trigonal BaMg₂Bi₂ [P-3m1] / a fit to the RPA's screening (on r2SCAN's bands) / inverse screening length μ 1.09 Å⁻¹
Pd4PtSnP [P4/mmm] / DFT (r2SCAN) / D_calc 11.66 g cm⁻³ / energy above the convex hull of competing phases -3 meV/atom / cohesive energy of the solid 4.64 eV atom⁻¹ / D(E_F) 0.43 per eV per atom
tetragonal V₃Zn₂Ga₂Al₅ [P4mm] / DFT (r2SCAN) / volume per atom 14.2 A^3/atom
tetragonal CsPd₂Sb₂ [I4/mmm], (001) surface / r2SCAN+rVV10 / surface energy γ 0.39 J/m^2
TlTeF5 [Pnma] / DFT (r2SCAN) / ΔH_f -2.22 eV atom⁻¹
mixed CF₃/Sb-terminated Ge(111) (CF₃:Sb = 2:1) / DFT-PBEsol / surface grafting energy 0.277 eV per site
NV⁻ in diamond with cap Si+Si and back Si at (+0.5, +0.5, 0)% strain, 2.4% ¹³C and 4.7% ²⁹Si / VASP (PBE) and PyCCE / Fermi contact interaction for carbon-13 at C1 89.4 MHz / average number of nuclear-spin memories per center 0.739 / free-induction decay time T_2* 1.17 µs / Hahn-echo coherence time T_2 0.423 ms
trigonal ordered K₀.₅Na₁.₅ThP₂ [P-3m1] / hybrid DFT (HSE06) / calculated E_gap 2.13 eV
YB6 [Pm-3m], (100) surface / DFT-PBE (remark: perhaps lowered by a distortion) / surface energy γ 1.95 J/m^2
trigonal BiSCl [P-3m1] / DD-RSH-CAM with spin-orbit coupling / calculated E_gap 1.65 eV; vs observed: BiSCl (SbSI type, Pnma): band gap = 1.89 eV
hexagonal PtTl [P6/mmm], compare: structure / LDA against the same structure / ΔE (LDA) relative to the lower-lying structure reported for this attempt -5 meV/atom
Si: silicon with 1 F and 1 Sn added, and 3 Si removed, in charge state −1, structure 2808a6 / our DFT code (PBEsol) / relative energy (starting structure = 0) -0.96 eV
rhombohedral NaYTe₂ [R-3m] / r2SCAN+rVV10 / ΔH_f -1.58 eV atom⁻¹
tetragonal SrO₂ [I4/mmm] / DFT (r2SCAN) / ΔH_f -2.09 eV atom⁻¹; vs observed: formation enthalpy = -153.6 kcal/mol (298 K)
tetragonal RbAcTiO₄ [P4/nmm] / DFT (r2SCAN) / net magnetic moment μ 0.00 μB/atom
tetragonal CuBTe₂ [I-42d] / hybrid DFT (HSE06) / ΔH_f 0.03 eV atom⁻¹